1. the reaction Mo(C6H6)2* + O* → Mo(C6H6)* + cyclo[CH(O)CHCHCHCHCH]* on Mo(111): r²SCAN+rVV10//rev-vdW-DF2 (remark: the same calculation in rev-vdW-DF2 missed its lab check; the path may rise further; only an estimate, as no saddle converged) activation barrier with respect to the separately adsorbed reactants 0.85 eV
2. reduced-density amorphous InGaZnO4 (ρ = 5.53 g cm⁻³), O atom (neighbours Ga at 1.81 Å (which has 4 O), Ga at 1.86 Å (3 O), In at 2.14 Å (6 O); 3.06 Å from the defect) at an O vacancy (charge 0; the missing O was bonded to 1 Ga and 2 Zn; nearest metals Ga at 1.4 Å, Zn at 1.8 Å, Ga at 2.9 Å, Zn at 3.1 Å and Ga at 3.8 Å), broadening of 1 eV, energy axis shifted so the ZnO peak matches experiment: r²SCAN with half a core hole (remark: such values missed their lab check; a learned potential made the glass) photon energy at which the O K-edge absorption cross section first reaches 0.25 Mb 532.29 eV, O K-edge XAS centroid (528–548 eV) 539.37 eV, energy of the 1st of 4 peaks in the oxygen K-edge X-ray absorption spectrum 533.5 eV, photon energy of O K-edge absorption peak 2 of 4 536.2 eV, E_peak (O K-edge absorption, peak 3 of 4) 539.7 eV, O K-edge XAS peak position (4th of 4 peaks) 544.8 eV
3. amorphous indium gallium zinc oxide with an atomic ratio of In:Ga:Zn = 2:1:3, O atom (bonded to 3 In and 1 Ga; 3.24 Å from the defect) at interstitial H (charge +1; as a hydroxyl; nearest metals Zn at 2.6 Å, Ga at 2.8 Å, In at 2.8 Å, In at 2.8 Å and Ga at 2.9 Å): r2SCAN (remark: such values missed their lab check; a learned potential made the glass; includes a lasting rearrangement of the glass) C_Q(¹⁷O) 3.17 MHz, asymmetry parameter of the nuclear quadrupole interaction 0.38
4. homogeneous gas reaction in which Pt(CH3)2(CO) oxidatively adds HBr to afford PtH(CH3)2Br(CO): PW6B95-D3(BJ)//ωB97X-D3(BJ) (remark: the same calculation in ωB97M-V missed its lab check on activation energies; part of the path wasn't followed, so the barrier may be higher) Δ‡H at 298 K referenced to the separated reactants (singlet reaction path) -30.9 kJ mol⁻¹
5. clean Cu(110) single-crystal surface, ordered monolayer of the thiol C18H38S (R-SH → RS* + ½ H2, R = octadecyl), molecules packed at 4.46 per nm², 2 to a cell: rev-vdW-DF2 (remark: this kind of calculation missed its lab check; without the metal adatoms that real thiolates bind) molecular layer thickness, taken as the vertical distance from the uncoated surface's top atom to the layer's top atom, H not counted 18.9 Å
6. entrance-channel complex of the gas-phase TaH2(CH3O)3 + BH3 → TaH3(CH3O)2 + BH2OCH3 exchange reaction, singlet spin state: PW6B95-D3(BJ)//ωB97X-D3(BJ) (remark: not checked against measurements) 298 K enthalpy referenced to the isolated reactants -183.2 kJ mol⁻¹
7. V_Ga near the Al2SiO5/GaN(0001) interface, d = 4.1 Å from interface 2 into GaN, (000-1) N-face of GaN abutting Al2SiO5, NN: 4 N: HISS (remark: one site in one model; the defect moves or rebonds away from this site; not converged with the cell's size; the same calculation in HSE06 missed its lab check) thermodynamic charge transition level ε(+3/+2) referenced to the GaN valence band maximum 1.24 eV, thermodynamic charge transition level ε(+2/0) referenced to the GaN valence band maximum 1.32 eV
8. gaseous Ni(CO)2(NCMe), name: (acetonitrile)dicarbonylnickel: r²SCAN-D4//ωB97X-D3(BJ) (remark: not checked against measurements) anion vertical detachment energy 0.92 eV
9. Mg_Ru substitutional defect in amorphous Ru80P20, mean value over the sites sampled: r2SCAN (remark: a learned potential made the glass) QTAIM charge of Mg 1.60 e, Bader region volume of the Mg atom 5.0 Å³, on-site magnetic moment of Mg 0 μB, distance from Mg to its nearest neighbor 2.56 Å
10. gas-phase protolysis Sc(Me-amd)Cp2 + HCl → ScCp2Cl + HMe-amd, HMe-amd: N,N'-dimethylacetamidine, Me-amd: N,N'-dimethylacetamidinate: r²SCAN-D4//ωB97X-D3(BJ) (remark: the same calculation in ωB97M-V missed its lab check on transition metals' reaction enthalpies) enthalpy change of the reaction at 298 K -18.1 kJ mol⁻¹
11. clean C54-TiSi2(001), surface Ti atom (bonded to 8 Si, and to F of the adsorbate; 0.1 Å above the adsorbate-free surface's top heavy atom) beside reacted CF2 (split into CF (on Si and Ti) and F (on Ti)), θ = 0.64 nm⁻²: PBEsol ΔSCF on r²SCAN+rVV10 geometries (remark: its lab check passed, but had no case like this; the thin slab distorts; the surface is metastable, as it has a lower form; other products may be lower) Ti 2p3/2 binding energy shift relative to the substrate peak 1.13 eV
12. Hf2Si2O5N2 (amorphous), reaction Si-O + NH3 → Si-NH2 + H-O of one molecule with one Si-O bond, one representative 1.59 Å Si–O bond in a 129° Si–O–Hf linkage, with 4 O ligands on the attacked Si and 1 Si and 1 Hf on the leaving O: r²SCAN+rVV10 (remark: a learned potential made the glass; the highest of 2 saddles; a higher saddle may lie on the way) change in zero-point energy from the isolated gas molecule and empty glass to the transition state 0.04 eV